| compound | space group | functional | result |
|---|---|---|---|
| Sr2PtGe3 | #25 | r2SCAN | mean Bader atomic volume of strontium 19.7 Å³; mean Bader atomic volume of platinum 30.3 Å³; mean Bader atomic volume of germanium 26.3 Å³ |
| Sc3Zr3MnAs2 | #189 | r2SCAN | mean Bader atomic volume of scandium 12.1 Å³; mean Bader atomic volume of zirconium 20.1 Å³; mean Bader atomic volume of manganese 26.2 Å³; mean Bader atomic volume of arsenic 27.5 Å³ |
| CsYSiO4 | #11 | r2SCAN | mean Bader atomic volume of cesium 35.7 Å³; mean Bader atomic volume of yttrium 12.9 Å³; mean Bader atomic volume of silicon 2.8 Å³; mean Bader atomic volume of oxygen 17.0 Å³ |
| Rb2CmO3 | #12 | r2SCAN | mean Bader atomic volume of rubidium 24.2 Å³; average Bader volume of Cm 16.8 Å³; mean Bader atomic volume of oxygen 16.1 Å³ |
| Y6Co2Ga | Immm | r2SCAN | mean Bader atomic volume of yttrium 21.7 Å³; mean Bader atomic volume of cobalt 26.7 Å³; mean Bader atomic volume of gallium 40.2 Å³ |
| AlH4 | #162 | r2SCAN+rVV10 | mean Bader atomic volume of aluminum 4.3 Å³; mean Bader atomic volume of hydrogen 11.3 Å³ |
| molybdenum(IV) oxide (MoO2) | #62 | r2SCAN+U | mean Bader atomic volume of molybdenum 10.9 Å³; mean Bader atomic volume of oxygen 12.4 Å³ |
| La6SiP2Te3 | #12 | r2SCAN+rVV10 | mean Bader atomic volume of lanthanum 23.7 Å³; mean Bader atomic volume of silicon 36.3 Å³; mean Bader atomic volume of phosphorus 33.8 Å³; mean Bader atomic volume of tellurium 42.3 Å³ |